| Formula | Case | Method | Remark | Result |
|---|---|---|---|---|
| a shorted capacitor of wurtzite GaN (0001) between V-ended VN(111) electrodes | 8 cation planes thick, rock-salt VN strained to fit the film, single domain | r2SCAN+rVV10 | the same calculation in HSE06 missed its lab check; an interface reacted; carriers spilled into the film in r2SCAN+rVV10, so barriers and fields reflect a pinned band edge, not the interface; in GaN, electron barriers came out too high and hole barriers too low | Φ_n (P pointing away from the interface) -0.74 eV; conduction-band offset from the electrode Fermi level (P toward the interface) 1.48 eV; E_F − E_V at the interface that the polarisation points away from 3.02 eV; hole barrier height for polarization directed toward the interface 0.79 eV |
| a shorted capacitor of polar (Pca21) Hf0.5Zr0.5O2 (111) between Ru(0001) electrodes | 6 cation planes thick, ordered alloy, hcp Ru strained to fit the film, abrupt single-domain model, polarization counted from cubic fluorite, with Ta in place of the metal of the electrode's first plane at its top interface, polarized away from the top interface | HSE06 band edges on the r2SCAN+rVV10 line-up | this method missed its lab check; an electrode reconstructed | Φ_n (P pointing away from the interface) 1.69 eV; conduction-band offset from the electrode Fermi level (P toward the interface) 2.45 eV; E_F − E_V at the interface that the polarisation points away from 4.05 eV; hole barrier height for polarization directed toward the interface 3.28 eV |
| a shorted capacitor of polar (Pca21) Hf0.5Zr0.5O2 (111) between Rh(111) electrodes | 6 cation planes thick, ordered alloy, fcc Rh strained to fit the film, abrupt single-domain model, polarization counted from cubic fluorite, with 1/2 F added for each outermost cation at its top interface, polarized toward the top interface | HSE06 band edges on the r2SCAN+rVV10 line-up | this method missed its lab check; rough, as the potential in the film isn't linear; the film became distorted at an interface | Φ_n (P pointing away from the interface) 2.67 eV; conduction-band offset from the electrode Fermi level (P toward the interface) 2.93 eV; E_F − E_V at the interface that the polarisation points away from 3.16 eV; hole barrier height for polarization directed toward the interface 2.90 eV |
| a shorted capacitor of polar (Pca21) ZrO2 (001) between CoAl(110) electrodes | 8 cation planes thick, CsCl-type CoAl strained to fit the film, abrupt single-domain model, polarization counted from cubic fluorite | spin-polarized r2SCAN+rVV10 on geometries relaxed without spin | the same calculation in HSE06 missed its lab check; the electrode is strained by up to 6.5%; sensitive to spin | Φ_n (P pointing away from the interface) 1.13 eV; conduction-band offset from the electrode Fermi level (P toward the interface) 2.35 eV; hole barrier height for polarization directed toward the interface 2.07 eV |
| Pt(001)/P4mm-PbTiO₃(001)/Pt(001) junction in short circuit | 17 cation monolayers, PbO terminal planes, fcc Pt electrodes at the film's in-plane lattice, atomically sharp monodomain model, top-interface terminating cations all swapped for Ba, P↓ (away from the top interface) | PBEsol on r2SCAN+rVV10 geometries | the same calculation in HSE06 missed its lab check | Φ_n (P pointing away from the interface) 1.27 eV; conduction-band offset from the electrode Fermi level (P toward the interface) 0.76 eV; E_F − E_V at the interface that the polarisation points away from 0.41 eV; hole barrier height for polarization directed toward the interface 0.92 eV |
| a shorted capacitor of polar (Pca21) Hf0.5Zr0.5O2 (001) between Ti-ended TiN(111) electrodes | 8 cation planes thick, ordered alloy, rock-salt TiN strained to fit the film, abrupt single-domain model, polarization counted from cubic fluorite, with 1/2 O removed and 1/2 F added for each outermost cation at its top interface, polarized toward the top interface | PBEsol with a finer k-mesh on r2SCAN+rVV10 geometries | the same calculation in HSE06 missed its lab check | Φ_n (P pointing away from the interface) 0.75 eV; conduction-band offset from the electrode Fermi level (P toward the interface) 0.67 eV; E_F − E_V at the interface that the polarisation points away from 3.30 eV; hole barrier height for polarization directed toward the interface 3.38 eV |
| a shorted capacitor of polar (Pca21) Hf0.5Zr0.5O2 (001) on Ti-ended TiN(111) and under Ta(110) | 8 cation planes thick, ordered alloy, rock-salt TiN and bcc Ta strained to fit the film, abrupt single-domain model, polarization counted from cubic fluorite, polarized toward the top interface | HSE06 band edges on the r2SCAN+rVV10 line-up | this method missed its lab check | Φ_n (P pointing away from the interface) 1.42 eV; conduction-band offset from the electrode Fermi level (P toward the interface) 2.14 eV; E_F − E_V at the interface that the polarisation points away from 4.36 eV; hole barrier height for polarization directed toward the interface 3.65 eV |
| shorted metal-ferroelectric-metal structure of Pca2_1 Hf₀.₅Zr₀.₅O₂(001) with Ta-terminated TaN(111) as top and bottom electrodes | 8 cation planes thick, ordered alloy, rock-salt TaN strained to fit the film, abrupt single-domain model, polarization counted from cubic fluorite, with 1 O added for each outermost cation at its top interface, polarized away from the top interface | r2SCAN+rVV10 | the same calculation in HSE06 missed its lab check | Φ_n (P pointing away from the interface) 0.88 eV; conduction-band offset from the electrode Fermi level (P toward the interface) 1.80 eV; E_F − E_V at the interface that the polarisation points away from 3.74 eV; hole barrier height for polarization directed toward the interface 2.83 eV |
| a shorted capacitor of polar (Pca21) ZrO2 (001) between Cr(110) electrodes | 8 cation planes thick, bcc Cr strained to fit the film, abrupt single-domain model, polarization counted from cubic fluorite | HSE06 band edges on the r2SCAN+rVV10 line-up | this method missed its lab check | Φ_n (P pointing away from the interface) 1.77 eV; conduction-band offset from the electrode Fermi level (P toward the interface) 1.58 eV; E_F − E_V at the interface that the polarisation points away from 3.80 eV; hole barrier height for polarization directed toward the interface 3.99 eV |
| a shorted capacitor of tetragonal (P4mm) PbZr0.5Ti0.5O3 (001) between V(001) electrodes | 17 cation planes thick, ending in (Zr,Ti)O2, ordered alloy, bcc V strained to fit the film, abrupt single-domain model | RPBE on r2SCAN+rVV10 geometries | the same calculation in HSE06 missed its lab check; the electrode is strained by up to 5.3%; carriers spilled into the film in r2SCAN+rVV10, so barriers and fields reflect a pinned band edge, not the interface; electrons in the film probably pin an interface's barrier | Φ_n (P pointing away from the interface) 0.06 eV; conduction-band offset from the electrode Fermi level (P toward the interface) -0.17 eV; E_F − E_V at the interface that the polarisation points away from 2.42 eV; hole barrier height for polarization directed toward the interface 2.65 eV |
| a shorted capacitor of polar (Pca21) Hf0.5Zr0.5O2 (001) between O-ended IrO2(100) electrodes | 8 cation planes thick, ordered alloy, rutile IrO2 strained to fit the film, abrupt single-domain model, polarization counted from cubic fluorite, with 1 O added for each outermost cation at its top interface, polarized toward the top interface | spin-polarized r2SCAN+rVV10 on geometries relaxed without spin | the same calculation in HSE06 missed its lab check; carriers spilled into the film in r2SCAN+rVV10, so barriers and fields reflect a pinned band edge, not the interface | Φ_n (P pointing away from the interface) 3.71 eV; conduction-band offset from the electrode Fermi level (P toward the interface) 5.12 eV; E_F − E_V at the interface that the polarisation points away from 0.95 eV; hole barrier height for polarization directed toward the interface -0.46 eV |
| shorted FeCAP made of (001)-oriented Pca21 ZrO₂ and W(110) electrodes | 8 cation planes thick, bcc W strained to fit the film, abrupt single-domain model, polarization counted from cubic fluorite, with 1/2 O removed for each outermost cation at its top interface, polarized away from the top interface | RPBE on r2SCAN+rVV10 geometries | the same calculation in HSE06 missed its lab check | Φ_n (P pointing away from the interface) 1.20 eV; conduction-band offset from the electrode Fermi level (P toward the interface) 1.68 eV; E_F − E_V at the interface that the polarisation points away from 2.75 eV; hole barrier height for polarization directed toward the interface 2.27 eV |
| (001)-oriented o-HfO₂ (Pca2_1) between two shorted SrVO₃(001) electrodes terminated by VO₂ planes | thickness 8 cation planes, electrode cubic perovskite SrVO₃ matched to the film lattice, ideal abrupt monodomain model, polarization measured from the cubic fluorite reference | PBEsol in Quantum ESPRESSO on r2SCAN+rVV10 geometries | the same calculation in HSE06 missed its lab check; the electrode is strained by up to 7.2%; an electrode reconstructed; sensitive to spin | Φ_n (P pointing away from the interface) 2.09 eV; conduction-band offset from the electrode Fermi level (P toward the interface) 2.94 eV; E_F − E_V at the interface that the polarisation points away from 2.35 eV; hole barrier height for polarization directed toward the interface 1.51 eV |
| a shorted capacitor of polar (Pca21) ZrO2 (001) between Mo(110) electrodes | 8 cation planes thick, bcc Mo strained to fit the film, abrupt single-domain model, polarization counted from cubic fluorite, with 1/2 O added for each outermost cation at its top interface, polarized away from the top interface | LDA on r2SCAN+rVV10 geometries | the same calculation in HSE06 missed its lab check | Φ_n (P pointing away from the interface) 1.00 eV; conduction-band offset from the electrode Fermi level (P toward the interface) 1.19 eV; E_F − E_V at the interface that the polarisation points away from 2.79 eV; hole barrier height for polarization directed toward the interface 2.61 eV |
| WZ Al₀.₈₆B₀.₁₄N(0001) between N-terminated WN(0001) plates with no voltage across them | 8-cation-layer monodomain film, minority cations ordered in zigzag chains, sharp interfaces, NiAs-structure WN electrodes strained to the film lattice | TASK on r2SCAN+rVV10 geometries | the same calculation in HSE06 missed its lab check; the electrode is strained by up to 5.5%; an electrode reconstructed | Φ_n (P pointing away from the interface) 5.19 eV; conduction-band offset from the electrode Fermi level (P toward the interface) 5.79 eV; E_F − E_V at the interface that the polarisation points away from 0.98 eV; hole barrier height for polarization directed toward the interface 0.38 eV |
| Al(001)/P4mm-PbZr₀.₅Ti₀.₅O₃(001)/Al(001) junction in short circuit | 16 cation planes thick, ending in (Zr,Ti)O2 below and PbO above, ordered alloy, fcc Al strained to fit the film, abrupt single-domain model, polarized toward the top interface | HSE06 band edges on the r2SCAN+rVV10 line-up | this method missed its lab check; an electrode reconstructed; carriers spilled into the film in r2SCAN+rVV10, so barriers and fields reflect a pinned band edge, not the interface | Φ_n (P pointing away from the interface) 0.06 eV; conduction-band offset from the electrode Fermi level (P toward the interface) 1.13 eV; E_F − E_V at the interface that the polarisation points away from 3.46 eV; hole barrier height for polarization directed toward the interface 2.39 eV |
| shorted FeCAP made of (001)-oriented Pca21 HfO₂ and W(110) electrodes | 8 cation planes thick, bcc W strained to fit the film, abrupt single-domain model, polarization counted from cubic fluorite, with 1/2 N added for each outermost cation at its top interface, polarized away from the top interface | TASK on r2SCAN+rVV10 geometries | the same calculation in HSE06 missed its lab check | Φ_n (P pointing away from the interface) 2.48 eV; conduction-band offset from the electrode Fermi level (P toward the interface) 2.86 eV; E_F − E_V at the interface that the polarisation points away from 3.38 eV; hole barrier height for polarization directed toward the interface 2.99 eV |
| a shorted capacitor of wurtzite ZnO (0001) between Re(0001) electrodes | 8 cation planes thick, hcp Re strained to fit the film, single domain | RPBE on r2SCAN+rVV10 geometries | the same calculation in HSE06 missed its lab check; an interface reacted; a band edge is near the Fermi level in r2SCAN+rVV10, so carriers may spill into the film | Φ_n (P pointing away from the interface) -0.90 eV; conduction-band offset from the electrode Fermi level (P toward the interface) -0.13 eV; E_F − E_V at the interface that the polarisation points away from 1.81 eV; hole barrier height for polarization directed toward the interface 1.04 eV |
| wurtzite Ga₀.₆₇Sc₀.₃₃N(0001) film sandwiched between Al-terminated RhAl(001) electrodes under short-circuit conditions | 8-cation-layer monodomain film, minority cations ordered in zigzag chains, sharp interfaces, CsCl-structure RhAl electrodes strained to the film lattice | HSE06 band edges on the r2SCAN+rVV10 line-up | this method missed its lab check | Φ_n (P pointing away from the interface) 0.97 eV; conduction-band offset from the electrode Fermi level (P toward the interface) 2.24 eV; E_F − E_V at the interface that the polarisation points away from 3.35 eV; hole barrier height for polarization directed toward the interface 2.09 eV |
| a shorted capacitor of polar (Pca21) HfO2 (111) between Pd(111) electrodes | 6 cation planes thick, fcc Pd strained to fit the film, abrupt single-domain model, polarization counted from cubic fluorite | spin-polarized r2SCAN+rVV10 on geometries relaxed without spin | the same calculation in HSE06 missed its lab check | Φ_n (P pointing away from the interface) 2.64 eV; conduction-band offset from the electrode Fermi level (P toward the interface) 2.46 eV; E_F − E_V at the interface that the polarisation points away from 2.30 eV; hole barrier height for polarization directed toward the interface 2.47 eV |
| shorted metal-ferroelectric-metal structure of Pca2_1 HfO₂(001) with Ti-terminated TiN(111) as top and bottom electrodes | 8 cation planes thick, rock-salt TiN strained to fit the film, abrupt single-domain model, polarization counted from cubic fluorite, with 1/2 O added for each outermost cation at its top interface, polarized away from the top interface | TASK on r2SCAN+rVV10 geometries | the same calculation in HSE06 missed its lab check | Φ_n (P pointing away from the interface) 1.34 eV; conduction-band offset from the electrode Fermi level (P toward the interface) 1.70 eV; E_F − E_V at the interface that the polarisation points away from 4.52 eV; hole barrier height for polarization directed toward the interface 4.16 eV |
| shorted metal-ferroelectric-metal structure of Pca2_1 Hf₀.₅Zr₀.₅O₂(001) with O-terminated RuO₂(100) as top and bottom electrodes | 8 cation planes thick, ordered alloy, rutile RuO2 strained to fit the film, abrupt single-domain model, polarization counted from cubic fluorite, with 1/2 O removed and 1/2 F added for each outermost cation at its top interface, polarized away from the top interface | LDA on r2SCAN+rVV10 geometries | the same calculation in HSE06 missed its lab check; sensitive to spin | Φ_n (P pointing away from the interface) 2.65 eV; conduction-band offset from the electrode Fermi level (P toward the interface) 1.61 eV; E_F − E_V at the interface that the polarisation points away from 1.32 eV; hole barrier height for polarization directed toward the interface 2.36 eV |
| a shorted capacitor of wurtzite ZnO (0001) between MoSi2(110) electrodes | 8 cation planes thick, tetragonal MoSi2 strained to fit the film, abrupt single-domain model | RPBE on r2SCAN+rVV10 geometries | the same calculation in HSE06 missed its lab check; the electrode is strained by up to 5.6%; carriers spilled into the film in r2SCAN+rVV10, so barriers and fields reflect a pinned band edge, not the interface | Φ_n (P pointing away from the interface) -0.75 eV; conduction-band offset from the electrode Fermi level (P toward the interface) 0.03 eV; E_F − E_V at the interface that the polarisation points away from 1.66 eV; hole barrier height for polarization directed toward the interface 0.88 eV |
| a shorted capacitor of wurtzite ZnO (0001) between N-ended VN(111) electrodes | 8 cation planes thick, rock-salt VN strained to fit the film, abrupt single-domain model | RPBE on r2SCAN+rVV10 geometries | the same calculation in HSE06 missed its lab check; an electrode reconstructed; a band edge is near the Fermi level in r2SCAN+rVV10, so carriers may spill into the film | Φ_n (P pointing away from the interface) 0.88 eV; conduction-band offset from the electrode Fermi level (P toward the interface) 0.18 eV; E_F − E_V at the interface that the polarisation points away from 0.04 eV; hole barrier height for polarization directed toward the interface 0.74 eV |